Calculations on tetragonal LaRhGe3 [I4mm] (r2SCAN structure) with DFT-r2SCAN yield a mean Fermi velocity of 6.51 ×10⁵ m/s.

Calculations on C14 Laves phase BaMg2 (r2SCAN structure) with DFT-r2SCAN yield a mean Fermi velocity of 4.20 ×10⁵ m/s.

Calculations on L1₂-ordered Pt3Ag (r2SCAN structure) with LAK yield a mean Fermi velocity of 6.12 ×10⁵ m/s.

With DFT-r2SCAN, we obtain for FeB-type hafnium monosilicide (r2SCAN structure, axes b < c < a) a mean Fermi velocity of 5.70 ×10⁵ m/s.

With DFT-PBEsol, we obtain for orthorhombic Lu3Cu3Ga8 [Immm] (r2SCAN structure, axes a < b < c) a mean Fermi velocity of 5.10 ×10⁵ m/s.

With DFT-r2SCAN, we obtain for hexagonal LuAuIn [P-62m] (r2SCAN structure) a mean Fermi velocity of 6.83 ×10⁵ m/s.

With DFT-HSE06, we obtain for monoclinic La3Ge3Cl2 [C2/m] (r2SCAN structure, axes b < c < a) (remark: without dispersion, so weakly bound layers or chains may lie too far apart) a mean Fermi velocity of 4.51 ×10⁵ m/s.

With r²SCAN + spin-orbit coupling, we obtain for hexagonal TiOsP [P-62m] (r2SCAN structure) a mean Fermi velocity of 2.48 ×10⁵ m/s.

With DFT-HSE06, we obtain for hexagonal titanium arsenide [P6_3/mmc] (r2SCAN structure) a mean Fermi velocity of 4.07 ×10⁵ m/s.

With DFT-HSE06, we obtain for Ti2CdC [P63/mmc] (r2SCAN structure) a mean Fermi velocity of 6.29 ×10⁵ m/s.

Calculations on hexagonal K2Ni12As7 [P-6] (r2SCAN structure) with DFT-PBEsol yield a mean Fermi velocity of 2.56 ×10⁵ m/s.

Calculations on hexagonal ScRh6P4 [P-6] (r2SCAN structure) with DFT-HSE06 yield a mean Fermi velocity of 3.70 ×10⁵ m/s.

With LAK, we obtain for C54 titanium digermanide [Fddd] (r2SCAN structure, axes a < b < c) a mean Fermi velocity of 7.54 ×10⁵ m/s.

With DFT-r2SCAN, we obtain for orthorhombic CuBi [Pmma] (r2SCAN structure, axes b < a < c) (remark: without dispersion, so weakly bound layers or chains may lie too far apart) a mean Fermi velocity of 9.21 ×10⁵ m/s.

With LAK, we obtain for ScPtSi [Pnma] (r2SCAN structure, axes b < a < c) a mean Fermi velocity of 5.52 ×10⁵ m/s.

Calculations on hexagonal HfNiGa [P-62m] (r2SCAN structure) with DFT-PBEsol yield a mean Fermi velocity of 4.31 ×10⁵ m/s.